Calculated properties

amorphous HfO2 on amorphous SiO2, interstitial O (charge +2; 1.8 Å into the amorphous HfO2 from the interface; nearest its centre are O at 0.0 Å, Hf at 2.1 Å and Hf at 2.2 Å) in a stack by PBEsol on HSE06 geometries (remark: atoms' shifts narrowly missed their lab check; one small model of the interface; includes a wider rearrangement of the stack; atoms move off their sites) → defect-induced Si 2p core-level binding-energy shift without final-state effects, for an individual atom 3.3 Å from the defect centre 0.65 eV, defect-induced O 1s BE shift without final-state effects (one atom 3.4 Å from the defect center, lower signed value of the 2 site types there) 0.53 eV, change in O 1s binding energy on introducing the defect (initial-state model, single atom, higher in value of 2 kinds of site 3.4 Å from the defect centre) 0.63 eV
HfO2/Si(001) stack, Si dangling bond (backed by three Si) (charge -1; 0.3 Å into the Si from the interface; nearest its centre are Si at 0.0 Å, Si at 2.4 Å and Si at 2.4 Å) in a stack by PBEsol on HSE06 geometries (remark: atoms' shifts narrowly missed their lab check; one small model of the interface) → defect-induced Si 2p core-level binding-energy shift without final-state effects, for an individual atom 0.0 Å from the defect centre -0.74 eV, defect-induced Si 2p XPS binding energy shift in the initial-state approximation, averaged over the 2 atoms forming the lower-valued of 2 sets located 2.4 Å from the center of the defect -0.29 eV, change in Si 2p binding energy on introducing the defect (initial-state model, single atom, higher in value of 2 kinds of site 2.4 Å from the defect centre) -0.12 eV, defect-induced Hf 4f core-level binding-energy shift without final-state effects, for an individual atom 3.1 Å from the defect centre -0.03 eV, defect-induced O 1s core-level binding-energy shift without final-state effects, for an individual atom 3.2 Å from the defect centre -0.23 eV, defect-induced Si 2p core-level binding-energy shift without final-state effects, for an individual atom 3.6 Å from the defect centre -0.24 eV
SiO2/GaN(1-100) stack, O vacancy (charge +2; 5.5 Å into the amorphous SiO2 from the interface; nearest its centre are Si at 2.0 Å, O at 2.4 Å and O at 2.4 Å) in a stack by PBEsol on HSE06 geometries (remark: atoms' shifts narrowly missed their lab check; one small model of the interface) → change in Si 2p binding energy on introducing the defect (initial-state model, single atom, higher in value of 2 kinds of site 3.5 Å from the defect centre) 1.68 eV, defect-induced O 1s core-level binding-energy shift without final-state effects, for an individual atom 3.9 Å from the defect centre 1.13 eV, defect-induced Si 2p core-level binding-energy shift without final-state effects, for an individual atom 4.0 Å from the defect centre 2.05 eV, defect-induced O 1s core-level binding-energy shift without final-state effects, for an individual atom 4.0 Å from the defect centre 1.56 eV, defect-induced O 1s core-level binding-energy shift without final-state effects, for an individual atom 4.1 Å from the defect centre 0.71 eV
Si4O5N2 on Si(001), Si dangling bond (backed by two N and one O) with added O (charge -1; 2.7 Å into the amorphous Si4O5N2 from the interface; nearest its centre are O at 0.8 Å, Si at 0.8 Å and N at 2.1 Å) in a stack by PBEsol on HSE06 geometries (remark: atoms' shifts narrowly missed their lab check; one small model of the interface) → defect-induced Si 2p core-level binding-energy shift without final-state effects, for an individual atom 2.6 Å from the defect centre -0.72 eV, defect-induced O 1s core-level binding-energy shift without final-state effects, for an individual atom 2.8 Å from the defect centre -1.17 eV, defect-induced Si 2p core-level binding-energy shift without final-state effects, for an individual atom 2.9 Å from the defect centre -0.74 eV, defect-induced O 1s core-level binding-energy shift without final-state effects, for an individual atom 3.0 Å from the defect centre -0.60 eV, defect-induced O 1s core-level binding-energy shift without final-state effects, for an individual atom 3.1 Å from the defect centre -1.31 eV, defect-induced Si 2p core-level binding-energy shift without final-state effects, for an individual atom 3.5 Å from the defect centre -0.45 eV
Al2O3/Si(001) stack, interstitial H (charge -1; 0.9 Å into the Si from the interface; nearest its centre are H at 0.0 Å, Si at 1.5 Å and O at 2.4 Å) in a stack by PBEsol on HSE06 geometries (remark: atoms' shifts narrowly missed their lab check; one small model of the interface) → defect-induced Si 2p BE shift without final-state effects (one atom 2.9 Å from the defect center, lower signed value of the 2 site types there) -0.44 eV, change in Si 2p binding energy on introducing the defect (initial-state model, single atom, higher in value of 2 kinds of site 2.9 Å from the defect centre) -0.29 eV, defect-induced Si 2p BE shift without final-state effects (one atom 3.0 Å from the defect center, lower signed value of the 2 site types there) -0.26 eV, change in Si 2p binding energy on introducing the defect (initial-state model, single atom, higher in value of 2 kinds of site 3.0 Å from the defect centre) -0.20 eV, defect-induced Si 2p core-level binding-energy shift without final-state effects, for an individual atom 3.2 Å from the defect centre -0.06 eV, defect-induced Si 2p core-level binding-energy shift without final-state effects, for an individual atom 3.5 Å from the defect centre -0.18 eV
interface model of orthorhombic Hf0.5Zr0.5O2(100) on a-SiO2, interstitial H (charge -1; 0.4 Å into the amorphous SiO2 from the interface; nearest its centre are H at 0.0 Å, Si at 1.6 Å and Zr at 2.1 Å) in a stack by PBEsol on HSE06 geometries (remark: atoms' shifts narrowly missed their lab check; one small model of the interface; the alloy is an ordered stand-in) → defect-induced Si 2p core-level binding-energy shift without final-state effects, for an individual atom 1.6 Å from the defect centre -0.43 eV, defect-induced Zr 3d core-level binding-energy shift without final-state effects, for an individual atom 2.1 Å from the defect centre -0.34 eV
SiO2 on Si0.75Ge0.25(110) pseudomorphic to Si, interstitial H (charge -1; 0.1 Å into the Si0.75Ge0.25 from the interface; nearest its centre are H at 0.0 Å, Si at 1.5 Å and O at 2.3 Å) in a stack by PBEsol on HSE06 geometries (remark: atoms' shifts narrowly missed their lab check; one small model of the interface) → defect-induced Si 2p XPS binding energy shift in the initial-state approximation, averaged over the 2 atoms forming the lower-valued of 2 sets located 3.7 Å from the center of the defect -0.33 eV, change in Si 2p binding energy on introducing the defect (initial-state model, single atom, higher in value of 2 kinds of site 3.7 Å from the defect centre) -0.20 eV, defect-induced O 1s core-level binding-energy shift without final-state effects, for an individual atom 3.7 Å from the defect centre -0.30 eV
SiO2/Si(001) stack, Si dangling bond (backed by two Si and one O) (charge +1; 1.7 Å into the Si from the interface; nearest its centre are Si at 0.0 Å, O at 1.6 Å and Si at 2.3 Å) in a stack by PBEsol on HSE06 geometries (remark: atoms' shifts narrowly missed their lab check; one small model of the interface) → defect-induced Si 2p XPS binding energy shift in the initial-state approximation, averaged over the 2 atoms forming the lower-valued of 2 sets located 3.8 Å from the center of the defect 0.38 eV, change in Si 2p binding energy on introducing the defect (initial-state model, single atom, higher in value of 2 kinds of site 3.8 Å from the defect centre) 0.49 eV, defect-induced Si 2p XPS binding energy shift in the initial-state approximation, averaged over the 2 atoms forming the lower-valued of 2 sets located 4.0 Å from the center of the defect 0.36 eV, change in Si 2p binding energy on introducing the defect (initial-state model, single atom, higher in value of 2 kinds of site 4.0 Å from the defect centre) 0.47 eV, defect-induced O 1s core-level binding-energy shift without final-state effects, for an individual atom 4.0 Å from the defect centre 0.40 eV, average initial-state O 1s BE shift due to the defect for 2 atoms 4.1 Å from its center 0.41 eV
HfO2/SiO2 on a (001)-oriented silicon substrate, Si dangling bond (backed by two Si and one O) with added NH2 (charge 0; 0.2 Å into the amorphous SiO2 from the Si/SiO2 interface at the channel's upper face; nearest its centre are N at 0.2 Å, H at 1.1 Å and H at 1.1 Å) in a stack by PBEsol on HSE06 geometries (remark: atoms' shifts narrowly missed their lab check; one small model of the interface) → average initial-state Si 2p BE shift due to the defect for 2 atoms 3.7 Å from its center 0.03 eV, defect-induced Si 2p core-level binding-energy shift without final-state effects, for an individual atom 3.8 Å from the defect centre -0.01 eV, defect-induced Si 2p core-level binding-energy shift without final-state effects, for an individual atom 3.9 Å from the defect centre 0.06 eV, defect-induced O 1s core-level binding-energy shift without final-state effects, for an individual atom 4.0 Å from the defect centre 0.04 eV, average initial-state O 1s BE shift due to the defect for 2 atoms 4.1 Å from its center 0.07 eV, defect-induced Si 2p core-level binding-energy shift without final-state effects, for an individual atom 4.4 Å from the defect centre 0.01 eV
Si2N2O/Si(001) stack, O vacancy (charge +2; 2.8 Å into the amorphous Si2N2O from the interface; nearest its centre are O at 2.1 Å, O at 2.2 Å and Si at 2.6 Å) in a stack by PBEsol on HSE06 geometries (remark: atoms' shifts narrowly missed their lab check; one small model of the interface) → change in Si 2p binding energy on introducing the defect (initial-state model, single atom, higher in value of 2 kinds of site 3.4 Å from the defect centre) 0.73 eV, defect-induced N 1s core-level binding-energy shift without final-state effects, for an individual atom 3.4 Å from the defect centre 0.59 eV
nitrided 4H-SiC/SiO2 stack with (0001) and (000-1) interfaces, interstitial H (charge -1; 2.1 Å into the amorphous SiO2 from the interface at the Si face (0001) of 4H-SiC; nearest its centre are H at 0.0 Å, Si at 1.5 Å and H at 1.9 Å) in a stack by PBEsol on HSE06 geometries (remark: atoms' shifts narrowly missed their lab check; one small model of the interface) → defect-induced Si 2p core-level binding-energy shift without final-state effects, for an individual atom 1.5 Å from the defect centre -1.73 eV, defect-induced O 1s core-level binding-energy shift without final-state effects, for an individual atom 2.2 Å from the defect centre -1.80 eV, defect-induced C 1s core-level binding-energy shift without final-state effects, for an individual atom 2.4 Å from the defect centre -0.66 eV, defect-induced N 1s core-level binding-energy shift without final-state effects, for an individual atom 2.4 Å from the defect centre -1.64 eV, defect-induced O 1s core-level binding-energy shift without final-state effects, for an individual atom 2.4 Å from the defect centre -1.31 eV, defect-induced O 1s core-level binding-energy shift without final-state effects, for an individual atom 2.7 Å from the defect centre -0.50 eV
ZrO2/SiO2 on a (001)-oriented silicon substrate, Si dangling bond (backed by two Si and one O) (charge 0; spin moment 1 μB; 0.5 Å into the Si from the Si/SiO2 interface at the channel's lower face; nearest its centre are Si at 0.0 Å, O at 1.6 Å and Si at 2.3 Å) in a stack by PBEsol on HSE06 geometries (remark: atoms' shifts narrowly missed their lab check; one small model of the interface) → defect-induced Si 2p core-level binding-energy shift without final-state effects, for an individual atom 0.0 Å from the defect centre 0.11 eV, defect-induced O 1s core-level binding-energy shift without final-state effects, for an individual atom 1.6 Å from the defect centre 0.10 eV, average initial-state Si 2p BE shift due to the defect for 2 atoms 2.3 Å from its center 0.06 eV, defect-induced Si 2p core-level binding-energy shift without final-state effects, for an individual atom 3.2 Å from the defect centre 0.02 eV, defect-induced Si 2p core-level binding-energy shift without final-state effects, for an individual atom 3.6 Å from the defect centre 0.02 eV, defect-induced Si 2p core-level binding-energy shift without final-state effects, for an individual atom 3.7 Å from the defect centre 0.00 eV